* α-cristobalite SiO2(101) with 4.9 single silanols per nm², band of the O-H stretch of weakly hydrogen-bonded OH bonded to Si (the higher in wavenumber of 2 such; 3 modes per cell) at the reacting site before the step O-H* + Si(nPr)(OMe)3 → O-Si(nPr)(OMe)2* + MeOH, 1.6 nm² cell: rev-vdW-DF2 (remark: not checked against measurements) IR intensity per cell with the field normal to the surface 7.3 km/mol